With r2SCAN on HSE06 geometries, we obtain for a Si–Mg defect pair (Si_N–Mg_Si) in beta-silicon nitride (space group #176) (charge 0, spin 1/2, on the N site with 3 Si at a mean 1.73 Å, about Cs symmetry, nucleus: N with 3 Si at 1.72 to 1.76 Å, 1.76 Å from the atom with the most spin, mean of 2 alike) (remark: in a test radical the isotropic part was over 25% off the all-electron value) an isotropic hyperfine parameter A_iso of ¹⁴N of 19.3 MHz and a ¹⁴N anisotropic hyperfine constant b (A∥ = a + 2b) of 2.42 MHz. Calculations on a Pt substitutional on In (Pt_In) in ZB indium(III) phosphide (spin state with total moment 3 μB for defect charge 0 and 2 μB for defect charge -1) with DD-r2SCAN (remark: the spin is unsure; such barriers missed their lab check, and real ones can be far lower) yield a Marcus-theory energy barrier to electron capture, initial charge 0 of 0.22 eV and a Marcus barrier for valence-band hole capture by the -1 charge state of 0.58 eV. Calculations on an O atom (bonded to 4 Ga; 3.89 Å from the defect) at interstitial H (charge +1; as a hydroxyl; nearest metals Ga at 2.4 Å, Ga at 2.5 Å, Ga at 2.9 Å, In at 3.0 Å and Ga at 3.1 Å) in amorphous indium-gallium oxide (1:5 In:Ga) with LAK on r2SCAN geometries (remark: such values missed their lab check; a learned potential made the glass; includes a lasting rearrangement of the glass) yield a C_Q(¹⁷O) of -2.10 MHz. With r2SCAN ΔSCF on r2SCAN+rVV10 geometries, we obtain for a C atom (bonded to 3 H and N; one of 2 alike) of intact adsorbed AlH3(NEtMe2) on bare Cu(111) (coverage 1.14 per nm²) (remark: not checked against measurements; at best metastable, as a reacted form is lower) an initial-state part of the C 1s shift (relative to C bonded to 3 H and N in gaseous AlH3(NEtMe2), after adding the adsorbate-free surface's work function) of 1.37 eV. Calculations on a surface Hf atom (bonded to 6 O, and to F of the adsorbate; 2.0 Å below the adsorbate-free surface's top heavy atom; one of 2 alike) beside intact adsorbed MoF6 on hydroxylated monoclinic HfO2(-111), with 2.3 terminal OH, 2.3 bridging OH and 2.3 H2O per nm² (coverage 0.76 per nm²) with r2SCAN+rVV10 (remark: a bond of the surface opens) yield a shortest Hf-O bond distance of 1.98 Å, a longest Hf–O bond length of 2.33 Å and a surface–adsorbate Hf–F bond length of 2.09 Å. With r2SCAN + transition-state theory with a kT/h prefactor, we obtain for an N vacancy near the interface of pseudomorphic Al0.5Ga0.5N on GaN(0001) (1.0 Å into the Al0.5Ga0.5N from interface 1, the Ga face, (0001), of GaN against Al0.5Ga0.5N, total charge +2, reaction: H in the N vacancy → the vacancy + H on a nearby anion) (remark: one path at one site in one model; not checked against measurements) a log10(kf/s⁻¹) with zero-point energy correction at 125 °C of -16.4 and a log10(kf/s⁻¹) with zero-point energy correction at 400 °C of -4.2. With RPBE on r2SCAN geometries, we obtain for Bi-for-Ru substitution in amorphous Ru72B28 (sample mean, one value per site) (remark: not checked against measurements; a learned potential made the glass; other atoms move most in some hops; some hops end in hardly any well; only 1 site gave a value; sites were chosen for an easy hop of the host's atom) a barrier to jump into a neighbouring Ru vacancy of 0.26 eV. Calculations on the reaction Rh(acac)(cod)* + O* → Rh(acac)* + cyclo[CH(O)CH2CH2CHCHCH2CH2CH]* on Rh(211) precovered with 7.9 O per nm² (1.78 nm² cell, acac: acetylacetonate, cod: 1,5-cyclooctadiene) with harmonic transition-state theory on r2SCAN+rVV10//rev-vdW-DF2 (remark: the same calculation in rev-vdW-DF2 missed its lab check on clean surfaces' barriers; the surface itself rearranges; the layer rearranges into a higher form than its reference, and a lower one may exist; the barrier may be too high, as the path starts above the reactants' lowest state; the barrier may be too low, as DFT didn't follow the whole path; a lower path may have been missed; DFT didn't follow the whole path; the slab's lower magnetic state isn't used; may be too fast, as any rise to the separated fragments isn't counted) yield a log10(kf/s⁻¹) at 200 °C, per site at unit coverages of -19.2, a log10(kf/s⁻¹) at 300 °C, per site at unit coverages of -13.5 and a log10(kf/s⁻¹) at 400 °C, per site at unit coverages of -9.5. With TASK, we obtain for a normal Si-Si linkage near the interface of Si-lattice-matched strained Si0.5Ge0.5(001) with SiO2 (1.5 Å into the Si0.5Ge0.5 from interface 1, at a site bonded to 1 Ge + 1 O + 2 Si) (remark: one site in one model; one charge is only metastable; the same calculation in HSE06 missed its lab check) an energy of the +2/0 transition level relative to the valence-band edge of Si0.5Ge0.5 of -1.49 eV. Calculations on the reaction O-H* + Sn(OMe)4 → O-Sn(OMe)3* + MeOH (first ligand exchange) on hydroxylated (110) face of rutile SnO2 with 4.7 terminal OH and 4.7 bridging OH per nm² (A = 1.29 nm² per surface cell) with rev-vdW-DF2//r2SCAN+rVV10 (remark: not checked against measurements; sensitive to the slab's thickness) yield an energy of the separated products relative to the separated reactants, at the best site found of -0.90 eV. Calculations on the reaction Al(CH3)2Cl* → Al(CH3)Cl* + CH3* on Al-terminated RuAl(100) precovered with 6.5 CH3 per nm² (1.07 nm² cell) with r2SCAN+rVV10//rev-vdW-DF2 (remark: the same calculation in rev-vdW-DF2 missed its lab check on clean surfaces' barriers; the saddle has no imaginary mode on a rigid slab; the layer rearranges into a higher form than its reference, and a lower one may exist; it binds differently on the clean surface) yield a change in transition-state energy from the clean surface, with both energies relative to the gas of 1.41 eV. Calculations on an As dangling bond (backed by one As, one Ga and one In) with added SH near the interface of Al2O3 on As-terminated In0.5Ga0.5As(001) (in the In0.5Ga0.5As, 0.9 Å away from interface 1 with Al2O3, top (001) face, arsenic termination) with HSE06 (remark: one site in one model; the site was built around H, so may be tight; a lower structure may be missing; the passivant also bonds to other atoms; not checked against measurements) yield a binding energy of SH relative to the free radical (positive = bound), Fermi energy at the In0.5Ga0.5As gap centre of 2.04 eV and a ΔEb (positive if bound) relative to a free SH radical for EF = E_CBM(In0.5Ga0.5As) of 1.78 eV. Calculations on interstitial H near the a-Y2O3/a-SiO2 interface (depth of 3.8 Å in amorphous Y2O3 from interface 1, 1 O neighbor(s) in charge state +2, 3 Y neighbor(s) in charge state -1, EF = E_VBM of a-Y2O3, referenced to molecular H2) with HISS (remark: one site in one model; includes a wider rearrangement of the stack; the H stays a proton, with its electrons on the stack's own atoms; not converged with the cell's size; not checked against measurements) yield a formation energy of the 0 charge state of 0.72 eV. Calculations on Mo on Si's site in 4H-SiC (space group P63mc) (4H polytype, charge 0, spin 1, on the quasi-cubic site of Si, about C3v symmetry, nucleus: Mo with 4 C at 2.02 to 2.07 Å, part of the defect and with the most spin) with PBEsol on HSE06 geometries yield a Voronoi atomic spin population ρ of 1.399 electrons. With DD-PBE0 on HSE06 geometries, we obtain for a N–Sc defect pair (N_i–Sc_Al) in wurtzite aluminum nitride (space group #186) (charge +2, spin 1/2, about Cs symmetry, nucleus: N with 4 Al at 1.84 to 1.91 Å, 3.02 Å from the atom with the most spin, mean of 2 alike) (remark: the sign means little, as η is near 1) a quadrupolar coupling constant CQ for nitrogen-14 of -0.20 MHz. Calculations on interstitial O near the interface of SiO2 on 4H-SiC(1-100) (0.1 Å into the amorphous SiO2 from interface 2, bonded to 3 Si at charge +2, bonded to 2 Si at charge -2, Fermi level at the VBM of 4H-SiC, against O2 molecules) with r2SCAN (remark: one site in one model; includes a wider rearrangement of the stack; the defect moves or rebonds away from this site; its depth differs with its charge; not checked against measurements) yield a formation energy of the +2 charge state of -2.62 eV.